Calculated properties

CsCl-type CoSi (Pm$\bar{3}$m) (uniaxial strain ∥ [001]: +1%, transverse dimensions constant) was studied in PBEsol+SOC, where its total magnetic moment per atom equals 0.25 μ_B/atom.

Within PBEsol+SOC, FePd$_{2}$Pt (Fmmm) is found to have a total magnetic moment per atom of 1.00 μ_B/atom.